Computed values

When a Ga atom (bonded to 3 N at 2.01 to 2.03 Å; 0.0 Å from the defect's centre; 0.5 Å into the Al0.25Ga0.75N from the interface at the metal face (0001) of Al0.25Ga0.75N) at a Ga dangling bond (backed by three N) (charge 0; spin moment 1 μB; 0.5 Å into the Al0.25Ga0.75N from the interface at the metal face (0001) of Al0.25Ga0.75N) in a stack of SiO2 on the polar faces of Al0.25Ga0.75N is calculated with PBEsol ΔSCF on HSE06 geometries (remark: atoms' shifts narrowly missed their lab check; one small model of the interface), the Ga 2p core-level shift in the initial-state approximation, relative to the average for atoms inside the Al0.25Ga0.75N in the absence of the defect is -0.13 eV and the final-state contribution to the Ga 2p binding-energy shift relative to the mean line inside defect-free Al0.25Ga0.75N is -0.09 eV.